Relaxed structures from a DFT study of N on O's site next to interstitial H in GeO2 (P3121)

They can include metastable forms, forms that only their symmetry keeps from distorting, and reference structures, such as a clean host or a free molecule. Many lattices were held, and may come from another functional. Learned potentials proposed many of the starting structures, and made any amorphous part.

A supercell with the defect (42 Ge, 1 H, 1 N and 83 O atoms, charge +1, net moment 1 μB), relaxed in HSE06:
127
Lattice="-2.4936 4.3191 -11.3491 12.4682 -4.3191 0 -9.9746 -8.6383 0" pbc="T T T"
Ge -3.599 -6.26 -11.33
Ge -6.113 -1.952 -11.339
Ge -1.185 -1.992 -11.283
Ge 3.9 -1.937 -11.321
O -9.246 -4.736 -10.846
O -4.225 -4.724 -10.82
O 0.736 -4.733 -10.846
O -6.729 -0.413 -10.82
O -1.763 -0.433 -10.809
O 3.234 -0.412 -10.834
O 8.254 -0.418 -10.842
O -3.747 -7.342 -9.975
O 1.226 -7.333 -9.972
O -6.255 -3.019 -9.969
O 3.728 -3.02 -9.974
O -3.775 1.298 -9.979
O 1.225 1.302 -9.987
O -1.315 -3.072 -9.933
Ge -10.225 -4.326 -9.461
Ge -5.229 -4.32 -9.451
Ge 2.245 0.002 -9.455
Ge 7.248 -0.017 -9.475
Ge -0.243 -4.355 -9.447
Ge 4.75 -4.325 -9.446
Ge -2.758 0.001 -9.439
O -6.251 -5.632 -8.951
O 6.216 -1.324 -8.976
O -1.242 -5.675 -8.934
O 3.716 -5.619 -8.924
O -3.77 -1.313 -8.926
O 1.212 -1.301 -8.95
O -1.275 3.009 -8.944
O -1.762 -8.263 -8.076
O -9.232 -3.913 -8.089
O -4.245 -3.916 -8.07
O 0.76 -3.92 -8.09
O 5.731 -3.907 -8.068
O -1.762 0.411 -8.073
O 3.239 0.409 -8.083
Ge -6.118 -6.686 -7.571
Ge -1.144 -6.73 -7.554
Ge 3.863 -6.701 -7.569
Ge -3.617 -2.38 -7.558
Ge 1.354 -2.368 -7.581
Ge 6.36 -2.361 -7.584
Ge -1.135 1.949 -7.567
O -6.967 -2.627 -7.05
O 3.004 -2.578 -7.071
O 0.509 1.701 -7.061
O 0.494 -7.002 -7.021
O -4.481 -6.921 -7.044
O -1.979 -2.613 -7.032
O 7.994 -2.6 -7.05
O 0.518 -10.352 -6.187
O 3.014 -6.061 -6.175
O -6.976 -6.022 -6.205
O -1.984 -6.042 -6.191
O -4.472 -1.726 -6.181
O 0.517 -1.724 -6.196
O 5.507 -1.686 -6.215
Ge -8.614 -6.276 -5.695
Ge -3.632 -6.26 -5.676
Ge 1.357 -6.295 -5.698
Ge 6.362 -6.309 -5.682
Ge -1.123 -1.94 -5.672
Ge 3.853 -1.869 -5.731
Ge 8.847 -1.946 -5.679
O 3.211 -9.056 -5.191
O -1.731 -9.039 -5.158
O 0.75 -4.751 -5.183
O 5.699 -4.772 -5.181
O -4.25 -4.721 -5.154
O -1.741 -0.404 -5.156
O 3.228 -0.352 -5.178
O -8.758 -7.308 -4.297
O -3.76 -7.322 -4.298
O -6.277 -3.014 -4.283
O -1.241 -2.998 -4.285
O 8.696 -3.015 -4.309
O 3.739 -2.94 -4.342
O 1.333 -7.251 -4.229
Ge 2.252 -8.665 -3.8
Ge -2.73 -8.623 -3.793
Ge -5.238 -4.322 -3.774
Ge -0.234 -4.32 -3.807
Ge 9.728 -4.313 -3.789
Ge 4.824 -4.177 -3.832
Ge 2.247 0.031 -3.785
O -6.26 -5.624 -3.258
O 8.709 -5.623 -3.273
O 1.236 -1.288 -3.272
O 6.228 -1.297 -3.269
O 1.208 -9.924 -3.244
O -1.249 -5.605 -3.244
N 3.595 -5.399 -3.026
H 2.626 -5.03 -3.021
O 3.319 -8.268 -2.461
O 0.906 -3.938 -2.521
O -6.728 -8.224 -2.411
O -1.738 -8.22 -2.417
O -4.251 -3.902 -2.403
O 5.778 -3.873 -2.426
O 10.716 -3.903 -2.412
Ge 1.365 -11.012 -1.883
Ge -6.11 -6.687 -1.883
Ge -1.129 -6.687 -1.881
Ge -3.61 -2.369 -1.902
Ge 1.393 -2.365 -1.915
Ge 6.388 -2.324 -1.873
Ge 3.853 -6.806 -1.743
O 3.012 -11.243 -1.382
O -4.469 -6.92 -1.367
O 0.519 -6.917 -1.364
O 5.522 -6.898 -1.361
O -1.968 -2.616 -1.389
O 3.034 -2.616 -1.391
O 8.02 -2.584 -1.364
O -4.466 -10.341 -0.51
O 0.534 -10.349 -0.503
O -6.97 -6.029 -0.516
O -1.975 -6.039 -0.506
O 8.016 -6.02 -0.526
O 0.522 -1.779 -0.532
O 2.978 -6.112 -0.427
Ge 3.859 -10.598 -0.001
Ge -1.125 -1.966 -0.008
Ge 3.865 -1.947 -0.002
